monoclinic hafnium oxide, Ta_Hf-Mg_Hf pair, charge 0, spin 1/2, about C1 symmetry, nucleus: Ta with 7 O at 1.88 to 2.27 Å, part of the defect, 3.72 Å from the atom with the most spin
functional: DD-PBE0 on HSE06 geometries
remark: transition-metal guests' couplings missed their lab check; this charge is never the stable one; the PAW potential made test molecules' isotropic parts too large; the isotropic part lacks core polarization
isotropic ¹⁸¹Ta hyperfine coupling a: -1.03 MHz